First-principles data

PBEsol run on wurtzite ZnO with Ti on 2.08% of the cation sites and compensating vacancies on 2.08% of the cation sites, stress-free, one quasi-random Zn46TiO48 cell, uniform polarization reversal through the layered hexagonal structure (remark: not checked against measurements) finished: activation barrier for ferroelectric switching = 102.5 meV per formula unit, E_reversed − E_initial (dopants fixed in place) = 0.1 meV per formula unit, half of the polarisation reversal 2P_s along the c-axis = 85.1 μC/cm²
HSE06 ΔSCF on r2SCAN geometries run on glassy InGaZnO4, Ga atom (neighbours O at 1.87, 1.89, 2.05 and 2.12 Å; H at 1.56 Å; nearest metal Zn at 2.89 Å; 1.56 Å from the defect) at an O vacancy holding one H (charge -1; as H on metal; the missing O was bonded to 1 In and 3 Ga; nearest metals Ga at 2.0 Å, Ga at 2.2 Å, Ga at 2.5 Å, In at 2.5 Å and In at 2.9 Å) (remark: not checked against measurements; a learned potential made the glass; metals trap two of the electrons, and in HSE06 such forms are almost never as stable as charge +1; without the cell's charged background, about 0.2 eV higher per unit of positive charge) finished: Ga 2p binding energy relative to the average for gallium in the defect-free film = -0.40 eV
HSE06 run on β-silicon nitride (P63/m, No. 176), H–O complex (H_i–O_i), charge 0, spin 1/2, about C1 symmetry, nucleus: Si with 4 N at 1.73 to 1.74 Å, 2.96 Å from the atom with the most spin (remark: this charge is never the stable one; the isotropic part lacks core polarization) finished: ²⁹Si Fermi contact term = -2.04 MHz, ²⁹Si anisotropic hyperfine parameter b (with A∥ = a + 2b) = -0.47 MHz
transition-state theory on r2SCAN+rVV10 run on organosilicate glass (SiCOH) with CH3/Si = 2/3 (Si27C18O45H54 model), one Ne atom, bottleneck site of one supercell, within a ring formed by 13 Si and 13 O atoms, centred 1.42 Å from the closest atom of the undistorted network, shortest contact Ne···H = 2.31 Å (remark: not checked against measurements; the glass is a bond-switching model; uncertain by an order of magnitude or more; a real film may be far more permeable) finished: decimal logarithm of the permeability P (mol m⁻¹ s⁻¹ Pa⁻¹) of that simulation cell in the dilute-gas limit at 25 °C = -15.0, decimal logarithm of the permeability P (mol m⁻¹ s⁻¹ Pa⁻¹) of that simulation cell in the dilute-gas limit at 200 °C = -14.3, decimal logarithm of the permeability P (mol m⁻¹ s⁻¹ Pa⁻¹) of that simulation cell in the dilute-gas limit at 400 °C = -13.9
PBEsol run on an O vacancy in a stack of orthorhombic Hf0.5Zr0.5O2 between TiN(111) electrodes, 1.1 Å from the electrode's outer plane at interface 1, at a site bonded to 3 Ti + 1 Zr, 6.3×10¹³ per cm² (remark: one site in one model; not checked against measurements) finished: defect formation energy at the electrode Fermi level, referenced to O2 molecules = 5.48 eV, ΔE(O at this site → O interstitial inside the metal electrode), negative if downhill = 6.58 eV, oxygen scavenging energy of this site, with the O filling an existing N vacancy of the electrode (negative = favorable) = 0.94 eV, ΔE for O transfer from this site to the nearest interface (negative = exothermic) = -0.02 eV
r2SCAN run on complex of added hydrogen and a trivalent silicon center (back-bonded to three C) near the interface in SiO2-covered 4H-SiC(1-100), 0.4 Å into the 4H-SiC from interface 2 (remark: one site in one model; a lower structure may be missing; the same calculation in HSE06 missed its lab check) finished: energy released on capture of an isolated hydrogen atom from vacuum (EF − EV = 0 in 4H-SiC) = 1.85 eV, H binding energy Eb (free-atom reference, positive if bound, EF at 4H-SiC midgap) = 3.15 eV, binding energy relative to an isolated H atom with the Fermi level at the conduction band minimum of 4H-SiC (positive = bound) = 3.66 eV
ωB97M-V/SMD//B3LYP-D4 run on the aqueous cleavage of the Si-O bond of SiH2(OH)-OSiH3 (a cluster model of hydrogen silsesquioxane) by HF with H3O⁺, 3 further explicit waters, etchant at 1 mol/L, its parts already together, associative path (remark: this method missed its lab check) finished: in vacuo electronic energy contribution to the free energy of activation at 25 °C = -29.1 kJ/mol, solvation part of ΔG_act (continuum model, T = 25 °C) = 19.3 kJ/mol, zero-point energy contribution to the Gibbs free energy of activation at 25 °C = 12.1 kJ/mol, thermal enthalpy contribution to the Gibbs free energy of activation at 25 °C = -2.5 kJ/mol, −TΔS contribution to ΔG‡ at 25 °C = 58.5 kJ/mol
transition-state theory on r2SCAN+rVV10 run on silicon oxycarbide (amorphous, 9 at% C, 0 at% H, model formula Si42C10O64), one He atom, in the ring of 7 Si and 7 O forming one cell's limiting constriction, whose centre lies 2.3 Å from the nearest atom of the undistorted network, shortest contact 2.38 Å for He···O (remark: not checked against measurements; the glass is a bond-switching model; uncertain by an order of magnitude or more; a real film may be far more permeable) finished: decimal logarithm of the permeability P (mol m⁻¹ s⁻¹ Pa⁻¹) of that simulation cell in the dilute-gas limit at 25 °C = -15.8, decimal logarithm of the permeability P (mol m⁻¹ s⁻¹ Pa⁻¹) of that simulation cell in the dilute-gas limit at 200 °C = -14.8, decimal logarithm of the permeability P (mol m⁻¹ s⁻¹ Pa⁻¹) of that simulation cell in the dilute-gas limit at 400 °C = -14.2, decimal logarithm of the permeability P (mol m⁻¹ s⁻¹ Pa⁻¹) of that simulation cell in the dilute-gas limit at 900 °C = -13.7
transition-state theory on RPBE//r2SCAN+rVV10 run on wurtzite-phase ZnO(0001) ALD starting surface with 5.6 bridging hydroxyls (OH) per nm², reaction O-H* + O-GaMe2* → (O)2GaMe* + CH4 (later ligand exchange; following O-H* + GaMe3 → O-GaMe2* + CH4; the grafted Ga is bonded to one O and one OH of the surface), 1.08 nm² simulation cell (remark: r2SCAN+rVV10 missed its lab check on barriers; may be largely strain; the polar slab has an unscreened field) finished: common logarithm of the rate constant in s⁻¹ for going from an intermediate over the barrier at 100 °C = -3.0, common logarithm of the rate constant in s⁻¹ for going from an intermediate over the barrier at 200 °C = 0.2, common logarithm of the rate constant in s⁻¹ for going from an intermediate over the barrier at 300 °C = 2.3, common logarithm of the rate constant in s⁻¹ for going from an intermediate over the barrier at 400 °C = 3.8
rev-vdW-DF2//r2SCAN+rVV10 run on bare AlN(0001) with a (2×2) Al adatom reconstruction, neutral Ga atom on Al's site, computational cell spanning 1.00 nm^2 (remark: r2SCAN+rVV10 missed its lab check) finished: segregation energy from the fifth atomic layer to an adatom's place (negative if favourable) = -2.43 eV, segregation energy from the fifth atomic layer to the top atomic layer (a site that bears an adatom) (negative if favourable) = -0.84 eV, segregation energy from the fifth atomic layer to the top atomic layer (a threefold site) (negative if favourable) = -0.36 eV, segregation energy from the fifth atomic layer to the third atomic layer (negative if favourable) = -0.02 eV
HSE06 run on strontium-doped wurtzite ZnO (16.7% of cation sites), zero stress, one Zn40Sr8O48 special quasirandom structure (SQS), single-domain (remark: not checked against measurements) finished: piezoelectric coefficient e33 = 1.23 C m⁻², piezoelectric coefficient e31 = -0.59 C m⁻², piezoelectric coefficient e15 = -0.43 C m⁻², effective thin-film piezoelectric coefficient e31,f = -1.27 C m⁻²
RPBE on r2SCAN+rVV10 geometries run on one Cr atom on free-standing pristine monolayer InSe (remark: the same calculation in r2SCAN+rVV10 missed its lab check) finished: binding energy at the most stable site, relative to the free atom (positive = bound) = 1.11 eV
r2SCAN run on amorphous indium zinc oxide (1:3 In:Zn) with one O replaced by N, O site originally coordinated by three In (2.08, 2.11, 2.35 Å) and one Zn (2.15 Å) (remark: a learned potential made the glass; not checked against measurements, and a related check on crystals missed; the RPA puts such levels lower in energy; one site in one model) finished: transition level (−/+) below Ec = -0.32 eV
HSE06 on r2SCAN geometries run on a-InZnO (In:Zn = 1:1), In atom (bonded to 6 O at 2.10 to 2.31 Å), defect-free, melt-quenched sample 4 (remark: such values missed their lab check, which had only other elements; a learned potential made the glass) finished: ¹¹⁵In nuclear quadrupole coupling constant (C_Q) = 271 MHz
harmonic transition-state theory on RPBE//rev-vdW-DF2 run on the reaction RhCp(CO)2* + O* → RhCp(CO)* + CO2* on Rh(111) precovered with 10.2 O per nm², 1.57 nm² cell (remark: may be too fast, as any rise to the separated fragments isn't counted) finished: log10 of the forward rate coefficient in s⁻¹ per surface site at 200 °C, for unit coverages of the reactants = -0.3, log10 of the forward rate coefficient in s⁻¹ per surface site at 300 °C, for unit coverages of the reactants = 2.0, log10 of the forward rate coefficient in s⁻¹ per surface site at 400 °C, for unit coverages of the reactants = 3.7
rev-vdW-DF2 on r2SCAN+rVV10 geometries run on W/1H-MoSe2 monolayer with one upper-face Se monovacancy (one W atom, no substrate) (remark: the same calculation in r2SCAN+rVV10 missed its lab check; a lower state that displaces an atom of the sheet isn't counted) finished: binding energy at the most stable site, relative to the free atom (positive = bound) = 5.51 eV, most favorable site energy, adatom on the perfect sheet as reference = -3.77 eV
DD-r2SCAN run on sapphire (alumina), Cl–vacancy complex (Cl_O–Vac_O), most stable geometry for each charge state (remark: not checked against measurements) finished: defect relaxation volume for q = 0 = 13.6 Å3
r2SCAN-D4//ωB97X-D3(BJ) run on gaseous Mo(EtCp)H2, name: (ethylcyclopentadienyl)dihydridomolybdenum (remark: not checked against measurements) finished: vertical IP = 7.52 eV, IE_ad (rearranged cation structure) = 6.46 eV, vertical EA = 0.75 eV
r2SCAN run on interstitial fluorine in amorphous indium gallium zinc oxide (In:Ga:Zn = 5:1:3), site where it relaxes to a fluoride ion in the -1 charge state, d(F–In) = 2.16, 2.16, 2.40 Å, EF = EC, μ_F = ½E(F2) (remark: a learned potential made the glass; not checked against measurements; one site in one model; includes a lasting rearrangement of the glass) finished: E_form, charge state -1 = -2.65 eV
LDA run on NaCl-type MgO with 4 Be substituted for Mg per 16 formula units, one quasi-random cell, (111) film clamped to the lattice of TiN, space group P1, pseudocubic axes a ≤ b ≤ c, single domain at 0 K and fixed strain (remark: the same calculation in r2SCAN+rVV10 missed its lab check; for one orientation of the dopants; r2SCAN+rVV10 misses the rise in permittivity seen in real (Be,Mg)O films) finished: mean static relative permittivity = 10.0, static relative permittivity along the film normal = 9.37, static dielectric constant along a = 9.69, static relative permittivity along the b axis = 10.1, total (ionic + electronic) dielectric constant in the c direction = 10.2
LAK on r2SCAN geometries run on amorphous multicomponent oxide with In, Ga and Zn cations in a mole ratio of 1:3:6, Zn atom (neighbours O at 1.92, 1.96 and 1.96 Å; nearest metal Zn at 3.02 Å; 1.78 Å from the defect) at an O vacancy (charge +1; the missing O was bonded to 1 Ga and 3 Zn; nearest metals Zn at 1.8 Å, Ga at 1.8 Å, Zn at 2.4 Å, Zn at 2.7 Å and Zn at 3.3 Å) (remark: a learned potential made the glass; this form is never the stable one in HSE06) finished: s-orbital spin population in the atom's PAW sphere = 0.017 electrons, p-projected spin density integrated over the atomic PAW sphere = 0.028 electrons, l = 2 spin population in the atom's PAW augmentation sphere = 0.014 electrons
RPBE + transition-state theory with a kT/h prefactor run on a Si dangling bond (backed by three Si) near the interface of SiO2 on Si0.75Ge0.25(001) strained to Si, 0.8 Å into the Si0.75Ge0.25 from interface 2, total charge 0, reaction: Si-H → bare Si + H in a nearby bond (remark: one path at one site in one model; the products have a lower arrangement; the same calculation in HSE06 missed its lab check) finished: log10 of the ZPE-corrected reverse rate constant in s⁻¹ at 125 °C = 7.8, log10 of the ZPE-corrected reverse rate constant in s⁻¹ at 400 °C = 10.1
r2SCAN-D4//ωB97X-D3(BJ) run on gas-phase dissociation MoMeF3 → MoF3 + CH3 (remark: not checked against measurements) finished: bond strength (BDE, 0 K) = 2.26 eV
HSE06 (partly with r2SCAN force constants) + T-matrix and Boltzmann transport run on zinc-blende AlP (F-43m), As on Al's site, neutral (remark: the same calculation in r2SCAN missed its lab check; from a small supercell, whose images affect the defect strongly) finished: κL at 300 K with 1 × 10¹⁷ defects/cm³ = 105 W/(m·K), lattice thermal conductivity at 300 K for a defect concentration of 1 × 10¹⁸ cm⁻³ = 98.8 W/(m·K), lattice thermal conductivity at 300 K for a defect concentration of 1 × 10¹⁹ cm⁻³ = 75.8 W/(m·K), κL at 300 K with 1 × 10²⁰ defects/cm³ = 36.3 W/(m·K), κph (T = 300 K, n_def = 1 × 10²¹ cm⁻³) = 11.1 W/(m·K)
rev-vdW-DF2//r2SCAN+rVV10 run on clean (111) surface of bixbyite In2O3, reaction In(CF3COO)* + CF3COOH(g) → In(CF3COO)2* + H* (on O) at a top In atom (originally bonded to 5 O), in-plane supercell area: 1.78 nm2 (remark: not checked against measurements; a state may be metastable) finished: ligand-uptake reaction energy = -0.88 eV
transition-state theory on HSE06-D3(BJ)//r2SCAN+rVV10 run on methyl-terminated amorphous SiO2 with residual OH (2.8 Si-CH3 and 1.4 OH per nm²), a model of SiOCH, reaction O-H* + Hf(NMe2)4 → O-Hf(NMe2)3* + HNMe2 (Hf(NMe2)4 = tetrakis(dimethylamido)hafnium), 1.45 nm² supercell, gas pressure 10 Pa (remark: r2SCAN+rVV10 missed its lab check on sticking probabilities; an upper limit; no saddle was found; one patch of a glass that a learned potential made; the slab may have a lower form) finished: log10 of the net rate per site in s⁻¹ at 150 °C, ignoring competing reactions = 4.1, log10 of the net rate per site in s⁻¹ at 250 °C, ignoring competing reactions = 4.1, log10 of the net rate per site in s⁻¹ at 350 °C, ignoring competing reactions = 4.0, log10 of the net rate per site in s⁻¹ at 450 °C, ignoring competing reactions = 4.0
LAK run on interstitial O in a stack of amorphous HfO2 between Ti3AlC(001) electrodes, 1.2 Å from the electrode's outer plane at interface 1, 7.2×10¹³ per cm² (remark: one site in one model) finished: change in the electrode's Bader electron count caused by the defect = -1.10, Bader charge on O = -1.51 e
LDA run on 4-layer stack of BN in Ab Ca Ac Ca stacking, stacking notation starts at the bottom, capitals mark anions (remark: not checked against measurements) finished: in-plane lattice constant held at the single-layer value = 2.489 Å, electrostatic potential of the top vacuum region relative to the bottom one = -151.3 mV, vertical electric polarisation P_2D (upwards taken as positive) = -1.340 pC/m
B2GP-PLYP-D3(BJ)//ωB97X-D3(BJ) run on gas-phase dissociative ionization e⁻ + SeHPh → SeH⁺ + Ph + 2 e⁻ (remark: not checked against measurements) finished: thermochemical onset at 0 K = 12.91 eV
HSE06 on r2SCAN geometries run on a-InZnO (In:Zn = 5:1), O atom (bonded to 3 In; to 4 In without the defect; 2.68 Å from the defect) at interstitial H (charge -1; as a hydroxyl; nearest metals In at 2.4 Å, In at 2.7 Å, In at 2.7 Å, In at 2.7 Å and In at 2.8 Å) (remark: such values missed their lab check; a learned potential made the glass; it may ionize in a larger cell; metals trap two of the electrons, and in HSE06 such forms are almost never as stable as charge +1) finished: NQCC C_Q for ¹⁷O = 4.38 MHz
rev-vdW-DF2 run on pyridine adsorbed on W(110), with half a layer of O in threefold hollows (2×1), intact molecule, surface coverage 0.88 nm^-2 (remark: not checked against measurements) finished: adsorption energy (negative if bound) = -1.16 eV
rev-vdW-DF2 run on Ru(acac)2(CO)2 adsorbed on Ru(0001), acac: acetylacetonate (remark: this method missed its lab check) finished: adsorption energy E_ads (negative = bound) = -2.88 eV, formation energy w.r.t. Ru(s) + CH4(g) + H2O(g) + H2(g) = 11.53 eV